DFT results

orthorhombic Cd$_2$MgO$_3$ (Cmcm, no. 63) was studied in DFT (r2SCAN), where its theoretical smallest direct band-gap energy E$_g$,dir equals 1.56 eV.
monoclinic Ga$_2$Ge$_2$O$_7$ (C2/c, no. 15) was studied in r2SCAN+rVV10, where its mean atomic volume equals 11.9 Å3/atom.
tetragonal Al$_3$CuAs$_2$Se$_2$ (P$\bar{4}$m2, no. 115) was studied in Boltzmann equation in r2SCAN, where its ratio of coherence conductivity κ$_c$ to total lattice thermal conductivity κ$_L$ at 300 K (BTE with the r2SCAN functional) equals 0.77 %, its ratio of κ$_L$ in the most conductive direction to that in the least conductive at 300 K (Boltzmann transport, r²SCAN) equals 2.11, its minimum principal component of κ$_{ph}$(300 K) from the BTE at the r²SCAN level equals 5.92 W m⁻¹ K⁻¹, its mean relative phonon linewidth at 300 K (r2SCAN) equals 1.1 % and its BTE-calculated mean phonon thermal conductivity κ$_{ph}$ at 300 K using the r²SCAN functional equals 10.29 W m⁻¹ K⁻¹.
trigonal Ti$_4$Ni$_{15}$O$_{24}$ (P$\bar{3}$m1, no. 164) was studied in r2SCAN+U, where its formation energy equals -1.79 eV/atom.
Within r2SCAN, from the optical spectrum, V2Si (Pnma) is found to have a plasma frequency of the conduction electrons of 1.57 eV.
Within DFT (r2SCAN), orthorhombic MgB$_2$O$_4$ (Pbcn, no. 60) is found to have a formation energy of -2.69 eV/atom.
tetragonal Zn$_3$CdS$_4$ (I$\bar{4}$2m, no. 121) was studied in DFT (r2SCAN), where its magnetic moment equals 0.00 Bohr magnetons per atom.
tetragonal Ti$_3$Si$_2$ (P4/mbm, no. 127) was studied in DFT (r2SCAN), where its calculated density equals 4.38 g/cm³, its signed distance to the hull of all other phases (positive above) equals 13 meV per atom, its cohesive energy E$_c$ equals 5.46 eV/atom and its electronic DOS g(E$_F$) equals 0.75 per eV per atom.